DFT results

AgAuSe4 (space group P2/c) was studied in r2SCAN, where its elastic Debye temperature θD equals 182.9 K.